Compound, Case, Theory, Remark, Bader charge of the reacting O atom at the transition state [e], Bader charge of the reacting H atom at the transition state [e], Bader charge of the reacting In atom at the transition state [e], Bader charge of the reacting C atom at the transition state [e]
amorphous Al2O3 film surface with an areal OH density of 7.2/nm², "reaction O-H* + InCp → O-In* + CpH (InCp = (cyclopentadienyl)indium) at a full inhibitor layer of aniline (bound by aniline + OH* → C6H6N* + H2O; 4.5 per nm²), 1.11 nm² cell", r2SCAN+rVV10, one patch of a glass that a learned potential made; the slab has a lower form, -1.58, 0.48, 0.71, -0.30